non-crystalline In–Ga–Zn oxide with [In]:[Ga]:[Zn] = 1:1:4, Zn atom (bonded to 4 O; 2.65 Å from the defect) at interstitial H (charge -1; as a hydroxyl; nearest metals Ga at 2.5 Å, Zn at 2.7 Å, In at 2.8 Å, Ga at 3.4 Å and Zn at 3.6 Å); r²SCAN (remark: not checked against measurements; a learned potential made the glass; metals trap two of the electrons, and in HSE06 such forms are almost never as stable as charge +1; includes a lasting rearrangement of the glass; without the cell's charged background, about 0.2 eV higher per unit of positive charge; with the core hole its sign may differ); initial-state contribution to the Zn 1s binding energy shift from the average over Zn atoms in the defect-free film: 0.36 eV; initial-state Zn 1s core-level shift (CLS) from the same atom's binding energy in the pristine structure: 0.55 eV